At the ωB97M-V//r2SCAN+rVV10 level, the reaction O-H* + AlCl3 → O-AlCl2* + HCl (first ligand exchange) on α-cristobalite SiO2(101) with 4.9 single silanols per nm² (1.63 nm² cell) (remark: r2SCAN+rVV10 missed its lab check on barriers; a lower path may exist) shows an Ea,fwd, largest local-minimum-to-saddle rise of 0.67 eV and a reverse activation barrier, largest minimum-to-saddle rise of 0.64 eV.

According to HSE06-D3(BJ)//r2SCAN+rVV10 with a ωB97M-V cluster correction, the reaction SnH4(g) → SnH3* + H* (dissociative adsorption) at the two atoms of one dimer (bare Ge and bare Ge) on otherwise Cl-covered Ge(001)-2×1 (2.56 nm² cell) (remark: r2SCAN+rVV10 missed its lab check on barriers) has a surface reaction barrier from the adsorbed reactant, E_act of 0.34 eV, a transition-state energy relative to the separated reactants of -0.61 eV and a reverse activation barrier Ea(rev) of 1.62 eV.